| Compound | Case | Method | Remark | Energy of the molecule beside the bond before it reacts (relative to the free gas and the empty glass) [eV] |
|---|---|---|---|---|
| As<sub>2</sub>Se<sub>3</sub> glass | reaction As-Se + NH3 → As-NH2 + H-Se of one molecule with one As-Se bond, at one 2.42 Å bond picked as typical, with the attacked As bonded to 3 Se, and the leaving Se to 2 As at an angle of 100° to the bond | PBE0-D3(BJ) on r2SCAN+rVV10 geometries | not checked against measurements; a learned potential made the glass | 0.14 |
| amorphous SiOCN with 11% H (modelled as Si40O40N18C10H14) | reaction Si-C + CH3OH → Si-OCH3 + H-C of one molecule with one Si-C bond, at one 1.98 Å bond picked for a low transition state and for a low product, with the attacked Si bonded to 2 O, 1 N and 1 C, and the leaving C to 2 H and 2 Si at angles of 97°, 109° and 140° to the bond | PBE0-D3(BJ) on r2SCAN+rVV10 geometries | not checked against measurements; the glass is a bond-switching model | 0.27 |
| borophosphosilicate glass with three B and two P to 14 Si (modelled as Si28B6P4O75) | reaction B-O + HBr → B-Br + H-O of one molecule with one B-O bond, at one 1.38 Å bond picked for a low transition state, with the attacked B bonded to 3 O, and the leaving O to 1 B and 1 Si at an angle of 127° to the bond | rev-vdW-DF2 on r2SCAN+rVV10 geometries | not checked against measurements; the glass is a bond-switching model | -0.44 |
| amorphous GeSe | reaction Ge-Se + HF → Ge-F + H-Se of one molecule with one Ge-Se bond, at one 2.4 Å bond picked as typical, with the attacked Ge bonded to 4 Se, and the leaving Se to 2 Ge at an angle of 98° to the bond | r2SCAN+rVV10 | not checked against measurements; a learned potential made the glass | -0.25 |